Simulation summary

Formula  Space group  Case  Theory  Result
KYSi₂O₆  P4/mmm  4 GPa  PBEsol  lattice parameter a 3.596 angstrom; c-axis lattice parameter 7.139 angstrom; mass density 5.040 g/cm3; average nearest-neighbor distance 1.924 angstrom; mean distance d_avg of the 12 nearest atoms from the K site 2.606 angstrom
In₂GaAlN₄  Cm  [100] axis strained uniaxially by +0.75%  PBE  lattice parameter a 12.45 angstrom; cell length b 3.356 angstrom; c-axis lattice parameter 5.868 angstrom; mass density 5.865 g/cm3; average nearest-neighbor distance 1.991 angstrom; shortest N–X distance (X in the first shell) 1.935 angstrom
HfZrTi₂Ge₄Si₄  C222  [010] axis strained uniaxially by +0.75%  r2SCAN  lattice parameter a 8.641 angstrom; cell length b 8.915 angstrom; c-axis lattice parameter 5.022 angstrom; mass density 6.596 g/cm3; average nearest-neighbor distance 2.640 angstrom; shortest Ti–X distance (X in the first shell) 2.668 angstrom
In₂CTe  R3m  under biaxial strain of +1% in the (0001) plane  PBEsol  lattice parameter a 3.987 angstrom; c-axis lattice parameter 21.58 angstrom; mass density 6.193 g/cm3; average nearest-neighbor distance 2.369 angstrom; shortest In–X distance (X in the first shell) 2.173 angstrom; maximum distance from In to its first-shell neighbors 2.326 angstrom
ScCu₃In₂O₆  C2/m  [010] axis strained uniaxially by +1.5%  PBEsol  lattice parameter a 11.60 angstrom; cell length b 3.323 angstrom; c-axis lattice parameter 9.458 angstrom; mass density 5.773 g/cm3; average nearest-neighbor distance 1.906 angstrom; shortest O–X distance (X in the first shell) 1.817 angstrom
AlB3N2P2  P3m1  -  rev-vdW-DF2  lattice parameter a 3.057 angstrom; c-axis lattice parameter 13.68 angstrom; mass density 2.241 g/cm3; average nearest-neighbor distance 1.765 angstrom
GdPd₄As₆  C2/c  -  PBE+U  lattice parameter a 8.575 angstrom; cell length b 8.519 angstrom; c-axis lattice parameter 12.04 angstrom; lattice parameter β (conventional cell) 90.60 degrees
TiFe₃O₆  R3  -  PBE  lattice parameter a 5.047 angstrom; c-axis lattice parameter 14.01 angstrom; mass density 5.020 g/cm3; average nearest-neighbor distance 1.927 angstrom
MgZn₅O₆  R3  under biaxial strain of +1% in the (0001) plane  PBEsol  lattice parameter a 5.672 angstrom; c-axis lattice parameter 15.46 angstrom; mass density 5.171 g/cm3; average nearest-neighbor distance 1.979 angstrom; shortest O–X distance (X in the first shell) 1.975 angstrom; maximum distance from O to its first-shell neighbors 2.000 angstrom
HfZr₂Ti₃N₆  C2/m  under biaxial strain of -0.5% in the (001) plane  r2SCAN  lattice parameter a 9.846 angstrom; cell length b 4.409 angstrom; c-axis lattice parameter 6.273 angstrom; mass density 7.559 g/cm3; average nearest-neighbor distance 2.190 angstrom; shortest N–X distance (X in the first shell) 2.175 angstrom
HfTi₃Si₂Ge₂  Pmm2  -  PBE  lattice parameter a 3.740 angstrom; cell length b 7.547 angstrom; c-axis lattice parameter 4.621 angstrom; mass density 6.664 g/cm3; average nearest-neighbor distance 2.645 angstrom
In₂CuSn  C2/m  0.5 GPa  PBEsol  lattice parameter a 5.703 angstrom; cell length b 3.320 angstrom; c-axis lattice parameter 9.483 angstrom; mass density 7.917 g/cm3; average nearest-neighbor distance 2.794 angstrom; shortest Cu–X distance (X in the first shell) 2.672 angstrom